DFT results

molybdenum(VI) oxide (MoO3), atomically thin sheet, in-plane strain: -1.6%, biaxial | PBE | electron affinity: 6.75 eV
ordered MoS0.5Se1.5, atomically thin sheet, uniaxially strained by +3.2% along a shortest lattice vector | LDA (remark: doubtful) | electron affinity: 3.90 eV
Sn3S4Se2, atomically thin sheet, in-plane strain: +1.5%, biaxial | PBEsol (remark: doubtful) | electron affinity: 5.20 eV
ordered PdTe0.5Se0.5S, atomically thin sheet, in-plane strain: +1%, biaxial | PBEsol (remark: doubtful) | electron affinity: 4.28 eV
CdMnCl4, atomically thin sheet, uniaxial strain of +1% in the sheet plane, transverse to the shortest primitive vector | PBE+U | electron affinity: 3.64 eV
HfPt3Se8, sheet, +0.8% biaxial strain in its plane | PBEsol | electron affinity: 4.67 eV
MgHgCl4, sheet | SCAN | electron affinity: 5.10 eV
WSSe, sheet | WC (remark: doubtful) | electron affinity: 3.42 eV
gallium(II) telluride (GaTe), atomically thin sheet | HSE06@PBE | electron affinity: 3.48 eV
bismuth(III) telluride (Bi2Te3), atomically thin sheet | r2SCAN+D3(BJ) | electron affinity: 4.09 eV
chromium trichloride (CrCl3), atomically thin sheet, in-plane strain: -1.5%, biaxial | LDA | electron affinity: 5.01 eV
thallium(I) bromide (TlBr), atomically thin sheet, in-plane strain: +3.2%, biaxial | LDA | electron affinity: 2.84 eV
Sb2S3, sheet, +1% biaxial strain in its plane | r2SCAN+D4 | electron affinity: 4.72 eV
PbHgSe2, atomically thin sheet | HSE03 (remark: doubtful) | electron affinity: 5.40 eV
HgCl2, sheet | r²SCAN | electron affinity: 5.11 eV
SnTiO3, sheet, on the lattice of SnHfO3 | WC | electron affinity: 3.36 eV